DFT results

the CdK₂Cs₂P₂ (112̄0) surface (R3̄m) (14.4-Å-thick slab) was studied in DFT-PBEsol, where its theoretical E_gap equals 0.6 eV.

the Tl₂SeCl₂Br₄ (101) surface (I4/m) (17.4-Å-thick slab) was studied in EV93, where its theoretical E_gap equals 2.1 eV.

the TlY₂RbS₄ (112̄0) surface (P6̄m2) (6.0-Å-thick slab) was studied in HISS, where its theoretical E_gap equals 3.1 eV.

Within DFT (LDA), CdZn₃STe₃ (R3m) is found to have a theoretical E_gap of 0.6 eV.